Calculated properties

Calculations on a neutral C vacancy (site 1 of 2) in V5Al2C3 (R-3m) (40-atom cell) with r²SCAN yield a density of states within about 0.4 eV of the Fermi energy of 0.532 states/eV per atom. With r²SCAN, we obtain for a trigonal Mn3Cr2V4(0001) slab (P-3m1, No. 164) (slab thickness = 14.9 Å) a work function Φ of 4.29 eV. Calculations on Ru-site Fe (FeRu) (site 2 of 2) in six-layer hexagonal barium ruthenate (on 1 of 6 sublattice sites) with HSE yield a density of states within about 0.4 eV of the Fermi energy of 0.093 states/eV per atom, a spin polarization near the Fermi level of -75.58 %, a total magnetization of the cell of 8 Bohr magnetons and a largest on-site spin moment of 4.024 Bohr magnetons. With GGA-PBEsol, we obtain for hexagonal Rh3CeB2 (P6/mmm, No. 191) a density of states within about 0.4 eV of the Fermi energy of 1.086 states/eV per atom, a spin polarization near the Fermi level of 35.96 % and a largest on-site spin moment of 0.519 Bohr magnetons. In experiments on it, the ordered moment is 0.56 μB (CeCo3B2 type, for Ce, localized Ce 4f contribution only, polarized neutron diffraction). With PET-MAD-S 1.6 (machine-learned potential), we obtain for the (110) surface plane of monoclinic potassium hexafluorozirconate (K2ZrF6) (C2/c, No. 15) (slab thickness = 11.3 Å) an E_surf of 0.39 J/m². With GGA-PBEsol, we obtain for tetragonal Pd5Y2Si2 (P4/mmm, No. 123) a formation energy from the elements of -0.99 eV per atom. Calculations on Se-site P (PSe) (site 2 of 4) in monoclinic Ta7Se12 (C2/m, No. 12) (on 1 of 24 sublattice sites) with r²SCAN+SOC (remark: doubtful: it includes the strain energy of another functional's geometry) yield a substitution energy E_sub of 0.40 eV. Calculations on a monoclinic RbCsSb2S4(100) slab (C2, No. 5) (slab thickness = 11.8 Å) with vdW-DF-C09 yield an E_vac − E_CBM of 2.61 eV. Calculations on an orthorhombic ZnSc2(100) slab (Pnma, No. 62) (slab thickness = 12.3 Å) with HSE yield a density of states within about 0.2 eV of the Fermi energy of 0.364 states/eV per atom. Calculations on tetragonal Zn5Ag2Rh (I4/mmm, No. 139) with N12 yield a density of states within about 0.2 eV of the Fermi energy of 0.300 states/eV per atom. With r²SCAN+SOC, we obtain for a trigonal Ir3Mg2Sb(10-10) slab (P-3m1, No. 164) (slab thickness = 3.8 Å) a work function Φ of 3.94 eV. Calculations on Po-site Te (TePo) in cubic Cs2PoAt6 (Fm-3m, No. 225) (on 1 of 4 sublattice sites) with GGA-PBEsol yield a substitution energy E_sub of 0.31 eV. Calculations on Rh substituting for Pt in CuPtF6 (R-3) (1 in 4) with WC yield a density of states within about 0.4 eV of the Fermi energy of 0.458 states/eV per atom, a spin polarization near the Fermi level of -66.46 %, a total magnetization of the cell of 5 Bohr magnetons and a largest on-site spin moment of 0.664 Bohr magnetons. Calculations on Ca-site Sc (ScCa) in rhombohedral Mg9Ca2Sr (R-3m, No. 166) (on 1 of 8 sublattice sites) with r²SCAN yield a density of states within about 0.4 eV of the Fermi energy of 0.581 states/eV per atom. With HSE, we obtain for I substituting for Te in Y2BiTe (R-3m) (1 in 7) a density of states within about 0.4 eV of the Fermi energy of 0.390 states/eV per atom. Calculations on a rhombohedral ZrYP2(10-10) slab (R-3m, No. 166) (slab thickness = 7.7 Å) with r²SCAN+D3(BJ) yield an E_surf of 2.28 J/m². With DFT-LDA, we obtain for the (010) surface plane of monoclinic potassium ditungstate (K2W2O7) (P2_1/c, No. 14) (slab thickness = 6.9 Å) an E_surf of 0.31 J/m². With HSE, we obtain for Cd-site Bi (BiCd) in zinc-blende cadmium selenide (F-43m, No. 216) (on 1 of 16 sublattice sites) a computed widest gap in the density of states around EF of 1.512 eV and a computed E_LUMO − E_HOMO of 0.000 eV. Measurements on undoped CdSe (zincblende, F-43m) find a band gap of 1.7 eV (300 K). With optB88-vdW, we obtain for orthorhombic Sn6NiCoFe4 (Immm, No. 71) a total magnetic moment per atom of 0.41 μB per atom. With r²SCAN+rVV10, we obtain for a neutral N vacancy defect (VN) in monoclinic MnN2Cl2 (C2/m, No. 12) (35 atoms/cell) (remark: not the ground state) a computed widest gap in the density of states around EF of 2.852 eV and a computed E_LUMO − E_HOMO of 2.852 eV. With HSE, we obtain for a neutral O vacancy defect (VO) in cubic Bi4Ba3O12 (Im-3, No. 204) (38-atom supercell, referenced to the pure elements) (remark: doubtful: it includes the strain energy of another functional's geometry) a defect formation energy of 0.85 eV. With PET-OMat-S (machine-learned potential), we obtain for Cs5CuBi2 (R-3m) a compression modulus of 10 GPa. With PBEsol+D3, we obtain for Sb substituting for Se in CdZn7S7Se (P3m1) (1 in 4) (remark: doubtful: it includes the strain energy of another functional's geometry) a substitution energy E_sub of 2.11 eV. Calculations on rhombohedral strontium hexafluorotitanate (SrTiF6) (R-3m, No. 166) with PET-MAD-S 1.6+D3(BJ) (machine-learned potential) yield a mean atomic volume of 12.7 Å³ per atom.